DFT results

1. ordered Sn<sub>0.25</sub>Ge<sub>0.5</sub>Si<sub>0.25</sub>Se<sub>2</sub> (P-4, tetragonal), (100) in-plane biaxial strain of +1%: HSE12 computed E<sub>g</sub> (direct) 3.024 eV